Compound & Space group & System & Functional & Result \\
\hline
Mg-Sc compound MgSc7 & P-6m2, no. 187 & (0001) plane strained biaxially by -2.4% & PBE & density of states N(E) averaged over approximately EF ± 0.2 eV 1.871 states/eV per atom \\
SbVS4 & P3m1, no. 156 & (0001) plane strained biaxially by -2% & vdW-DF-cx & density of states N(E) averaged over approximately EF ± 0.2 eV 0.445 states/eV per atom; spin polarization P close to the Fermi level 35.10 %; largest on-site spin moment 1.136 μB \\
NbNI & - & 2D sheet & PBEsol & density of states N(E) averaged over approximately EF ± 0.2 eV 0.522 states/eV per atom \\
Pd2GeIn & C222, no. 21 & - & LDA & density of states N(E) averaged over approximately EF ± 0.2 eV 0.493 states/eV per atom; Fermi velocity averaged over the Fermi surface 5.769 10⁵ m/s \\
Hf3ZrC2N2 & Pm, no. 6 & [001] axis strained by +1%, remaining dimensions unchanged & PBEsol & density of states N(E) averaged over approximately EF ± 0.2 eV 0.251 states/eV per atom; strain energy 1.859 meV/atom; uniaxial stress (tension positive) 5.057 GPa \\
Fe-Co-Ni compound Fe3CoNi2 & P4/mmm, no. 123 & (001) plane strained biaxially by -1% & PBEsol & density of states N(E) averaged over approximately EF ± 0.2 eV 0.873 states/eV per atom; spin polarization P close to the Fermi level -55.67 %; largest on-site spin moment 2.676 μB \\
aluminum vanadium telluride AlVTe4 & P-6m2, no. 187 & - & vdW-DF-cx & density of states N(E) averaged over approximately EF ± 0.2 eV 0.586 states/eV per atom; spin polarization P close to the Fermi level -29.99 %; largest on-site spin moment 0.855 μB \\
yttrium hexaboride (YB6) & Pm-3m, no. 221 & - & PBEsol & density of states N(E) averaged over approximately EF ± 0.2 eV 0.121 states/eV per atom \\
Ag-Cu-In compound AgCuIn4 & I422, no. 97 & +3% uniaxial deformation along [001] & vdW-DF-C09 & density of states N(E) averaged over approximately EF ± 0.2 eV 0.393 states/eV per atom; strain energy 2.175 meV/atom; uniaxial stress (tension positive) 0.931 GPa \\
ordered Sn0.1Si0.4Ge0.5 & R3m, no. 160 & (0001) plane strained biaxially by -0.75% & GFN1-xTB (tight binding) & density of states N(E) averaged over approximately EF ± 0.2 eV 0.060 states/eV per atom; strain energy 1.314 meV/atom; average in-plane normal stress (+ tensile, − compressive) -1.060 GPa \\
WNb3C2N2 & Pm, no. 6 & - & PBEsol & density of states N(E) averaged over approximately EF ± 0.2 eV 0.374 states/eV per atom \\
NbSi3C2Ge2 & P3m1, no. 156 & - & PBEsol & density of states N(E) averaged over approximately EF ± 0.2 eV 0.443 states/eV per atom \\